Simulation summary

A surface Al atom (bonded to 3 N, and to C of the adsorbate; 1.7 Å below the adsorbate-free surface's top heavy atom) beside intact adsorbed InMe3 on AlN(0001) with 3/4 ML of F (1 ML = one per top-layer Al atom) (coverage 1.00 per nm²) was studied in r²SCAN ΔSCF on r²SCAN+rVV10 geometries (remark: its lab check passed, but had no case like this; the slab has an unscreened polarization field; partly dissociated, with a bond stretched by over 18%; at best metastable, as a reacted form is lower; a bond of the surface opens), where its final-state (screening) part of the Al 2p3/2 shift (relative to the substrate's own line) equals 0.06 eV.